Formula	Space group	Case	Functional	Remark	E_form [eV]
WMo7	R-3m	neutral Mo vacancy (site 2 of 3), 32-atom cell, Mo-rich	GGA-PBEsol	-	2.99
MgPb2S3	Immm, #71	neutral antisite S on the Pb sublattice (SPb), relative to the pure elements, supercell of 30 atoms	GGA-PBEsol	-	3.11
Pt3S4Te2	C2/m, #12	neutral Te-site vacancy (VTe), relative to the pure elements, supercell of 27 atoms	rVV10	-	1.60
CaCuIn	P31m, #157	neutral antisite Cu on the In sublattice (CuIn), relative to the pure elements, supercell of 27 atoms	r²SCAN	-	1.18
In2PAs	P3m1	neutral P vacancy (site 3 of 4), 48-atom cell, from the pure elements	r2SCAN+D3(BJ)-ATM	-	2.91
Pt4GeSi	P4/mmm	neutral Pt-on-Ge antisite, 24-atom cell, from the pure elements	BEEF-vdW	-	1.96
Sc4Ag2ZnAl	R-3m	neutral Al-on-Sc antisite (8-fold site), 32-atom cell, from the pure elements	r2SCAN+SOC	doubtful: it includes the strain energy of another functional's geometry	0.56
Sb4O5Br2	P21/c, #14	neutral Sb-site vacancy (VSb) (3-fold site), relative to the pure elements, supercell of 44 atoms	LDA	doubtful: it includes the strain energy of another functional's geometry	4.66
Li2TaO3	C2/m	neutral Li vacancy (site 3 of 3), 36-atom cell, from the pure elements	MACE-MPA-0 (machine-learned potential)	-	0.95
MgPb6S7	P-1, #2	neutral Pb-site vacancy (VPb) (site 2 of 3), relative to the pure elements, supercell of 28 atoms	r²SCAN	-	2.58
Sr2PtPd3Si4	C222, #21	neutral N at an interstitial site (N(i)), relative to the pure elements, supercell of 30 atoms	vdW-DF-cx	doubtful: it includes the strain energy of another functional's geometry	-0.15
rubidium tellurate (Rb2TeO4)	I4/mmm, #139	neutral Rb-site vacancy (VRb), relative to the pure elements, supercell of 35 atoms	MS-B86bl	doubtful: it includes the strain energy of another functional's geometry	3.74
Ge2Si5C5Sn2	R3m	neutral Ge vacancy (site 1 of 2), 42-atom cell, from the pure elements	GGA-PBEsol	doubtful: two programs disagree under PBEsol	-0.40
CaPtPb2O6	Cmmm, #65	neutral Pb-site vacancy (VPb), relative to the pure elements, supercell of 30 atoms	r2SCAN+SOC	doubtful: it includes the strain energy of another functional's geometry	5.02
Sr2AgCu3Sb4	P-4m2	neutral Cu vacancy (5-fold site), 30-atom cell, from the pure elements	GGA-PBEsol	-	0.23
CdZn3Se3Te	R3m, #160	neutral antisite Zn on the Te sublattice (ZnTe), relative to the pure elements, supercell of 32 atoms	GGA-PBEsol	-	3.63